Compound & Case & Theory & Remark & Binding energy (positive if bound) relative to 2 separate atoms of interstitial F 8.8 Å into the Si0.5Ge0.5 (Fermi level at the VBM of Si0.5Ge0.5) [eV] & Binding energy (positive if bound) relative to 2 separate atoms of interstitial F 8.8 Å into the Si0.5Ge0.5 (Fermi level at mid-gap of Si0.5Ge0.5) [eV] & Binding energy (positive if bound) relative to 2 separate atoms of interstitial F 8.8 Å into the Si0.5Ge0.5 (Fermi level at the CBM of Si0.5Ge0.5) [eV] \\
\hline
regular Si-Si bond with added 2 F near the interface of SiO2 on relaxed Si0.5Ge0.5(001) & 0.7 Å into the Si0.5Ge0.5 from interface 2 & DFT-r2SCAN & one site in one model; not checked against measurements & 3.37 & 3.81 & 3.21 \\